Computed values

Formula  Symmetry  Method  Result
ZnMg2SSeTe  C2  DFT-HSE06  highest phonon frequency at q = 0 for the cell used in the calculation 320.9 cm^-1; formation energy referenced to the Imm2 phases of Mg3SSeTe and Zn3SSeTe -4.178 meV/atom
AuRb2CsC4N4  Cc  DFT-r2SCAN  highest phonon frequency at q = 0 for the cell used in the calculation 2140 cm^-1; formation energy referenced to the R3c phases of Cs3AuC4N4 and Rb3AuC4N4 1.429 meV/atom
Ru2N  Pnnm  PET-MAD-S 1.6 (machine-learned potential)  highest phonon frequency at q = 0 for the cell used in the calculation 634.9 cm^-1
Co4Ni  I4/m  SevenNet-0 (machine-learned potential)  highest phonon frequency at q = 0 for the cell used in the calculation 243.9 cm^-1